DFT results

compound	space group	system	theory	remark	result
La2Rh2In	P4/mbm, tetragonal	(001) surface	RPBE	on (001), next to In, La and Rh	RPBE energy barrier for dissociative chemisorption of N2(g) 1.60 eV; RPBE energy of N2 fragments coadsorbed on neighboring sites -0.68 eV
Ba5NiBi2	Pbam	(100) surface	RPBE	on (100), next to Ba and Ni	RPBE energy barrier for dissociative chemisorption of N2(g) 0.34 eV; RPBE energy of the N2 dissociation transition state relative to the gas-phase molecule and clean surface 0.34 eV; RPBE energy of N2 fragments coadsorbed on neighboring sites -1.85 eV
Li2PrGe2	I4/mmm, tetragonal	(001) surface	RPBE	on (001), next to Ge, Li and Pr	RPBE energy barrier for dissociative chemisorption of N2(g) 1.26 eV; RPBE energy barrier for N2 dissociation from the molecularly adsorbed state 1.61 eV; RPBE energy of the N2 dissociation transition state relative to the gas-phase molecule and clean surface 1.26 eV; RPBE energy of N2 fragments coadsorbed on neighboring sites -0.51 eV
Y6NiGa3Ge2	P21/m, monoclinic	(001) surface	RPBE	on (001), with the saddle 0.62 eV below the gas	RPBE energy barrier for dissociative chemisorption of N2(g) 0.00 eV
MoNi3	Pmmn	(001) surface	RPBE	on (001), next to Mo and Ni	RPBE energy barrier for dissociative chemisorption of N2(g) 1.09 eV; RPBE energy barrier for N2 dissociation from the molecularly adsorbed state 1.34 eV; RPBE energy of the N2 dissociation transition state relative to the gas-phase molecule and clean surface 1.09 eV; RPBE energy of N2 fragments coadsorbed on neighboring sites -0.07 eV
Fe2MnSi	P42/mmc, tetragonal	(112) surface	RPBE	on (112), next to Fe and Mn	RPBE energy barrier for dissociative chemisorption of N2(g) 0.45 eV; RPBE energy barrier for N2 dissociation from the molecularly adsorbed state 0.83 eV; RPBE energy of the N2 dissociation transition state relative to the gas-phase molecule and clean surface 0.45 eV; RPBE energy of N2 fragments coadsorbed on neighboring sites -1.39 eV
CeTh3Fe4Si4	P4mm, tetragonal	(001) surface	RPBE	on the Th side of (001), next to Th	RPBE energy barrier for dissociative chemisorption of N2(g) 0.37 eV
YNi2Zn3	P6/mmm	(10-10) surface	RPBE	on (10−10), next to Ni, Y and Zn	RPBE energy barrier for dissociative chemisorption of N2(g) 0.70 eV; RPBE energy barrier for N2 dissociation from the molecularly adsorbed state 0.91 eV; RPBE energy of the N2 dissociation transition state relative to the gas-phase molecule and clean surface 0.70 eV; RPBE energy of N2 fragments coadsorbed on neighboring sites -0.61 eV
CaYNi4Si4	Cmmm, orthorhombic	(131) surface	RPBE	on (131), next to Ca, Si and Y	RPBE energy barrier for dissociative chemisorption of N2(g) 1.36 eV; RPBE energy barrier for N2 dissociation from the molecularly adsorbed state 1.64 eV; RPBE energy of the N2 dissociation transition state relative to the gas-phase molecule and clean surface 1.36 eV
trimolybdenum phosphide	I-42m, tetragonal	(110) surface	RPBE	on (110), next to Mo	RPBE energy barrier for dissociative chemisorption of N2(g) 1.65 eV; RPBE energy barrier for N2 dissociation from the molecularly adsorbed state 2.16 eV; RPBE energy of the N2 dissociation transition state relative to the gas-phase molecule and clean surface 1.65 eV; RPBE energy of N2 fragments coadsorbed on neighboring sites 0.15 eV
LuOsAl	Pnma, orthorhombic	(101) surface	RPBE	on (101), next to Lu and Os	RPBE energy barrier for dissociative chemisorption of N2(g) 0.70 eV; RPBE energy barrier for N2 dissociation from the molecularly adsorbed state 1.55 eV; RPBE energy of the N2 dissociation transition state relative to the gas-phase molecule and clean surface 0.70 eV; RPBE energy of N2 fragments coadsorbed on neighboring sites -0.98 eV
Zr2AgH3	P4/nmm, tetragonal	(001) surface	RPBE	on (001), nearest to Ag	RPBE energy barrier for dissociative chemisorption of N2(g) 1.99 eV
TiCoSi	Pnma, orthorhombic	(101) surface	RPBE	on (101), next to Co, Si and Ti	RPBE energy barrier for dissociative chemisorption of N2(g) 0.51 eV; RPBE energy of N2 fragments coadsorbed on neighboring sites -0.28 eV
Lu6Y6Ni2CuGa3Ge6	Pm	(101) surface	RPBE	on the second side of (101), with the saddle 1.11 eV below the gas	RPBE energy barrier for dissociative chemisorption of N2(g) 0.00 eV
Sc3SiTe2	C2/m, monoclinic	(131) surface	RPBE	on (131), next to Sc and Si	RPBE energy barrier for dissociative chemisorption of N2(g) 0.96 eV; RPBE energy of N2 fragments coadsorbed on neighboring sites -1.71 eV
Y2OsPtAl2	Pmc21	(011) surface	RPBE	on the Y2Os side of (011), next to Os and Y	RPBE energy barrier for dissociative chemisorption of N2(g) 0.34 eV; RPBE energy barrier for N2 dissociation from the molecularly adsorbed state 1.22 eV; RPBE energy of the N2 dissociation transition state relative to the gas-phase molecule and clean surface 0.34 eV; RPBE energy of N2 fragments coadsorbed on neighboring sites -0.33 eV